Calculated properties

Crystal & System & Theory & Remark & Activation energy from the adsorbed state [eV] & TS energy relative to isolated reactants [eV] & Activation barrier for the reverse reaction, starting from the adsorbed products [eV] \\
\hline
α-cristobalite SiO2(101) with 4.9 single silanols per nm² & reaction O-Si(OMe)3* + H2O → O-Si(OH)(OMe)2* + MeOH (co-reactant's ligand exchange; following O-H* + Si(OMe)4 → O-Si(OMe)3* + MeOH; the grafted Si is bonded to one O of the surface), 1.63 nm² cell & HSE06-D3(BJ)//r2SCAN+rVV10 with a ωB97M-V cluster correction & r2SCAN+rVV10 missed its lab check on barriers; a higher saddle may lie on the way & 1.42 & 0.67 & 1.09 \\